## WB (#15), W-site In, 1-in-14 replacement
hybrid DFT (HSE06) results
energy of substitution: 4.12 eV

## LaCuSe2 (P21/c), Sb substituting for Se (3-fold site), 1 in 16
PET-OMat-S (machine-learned potential) results
energy of substitution: 1.87 eV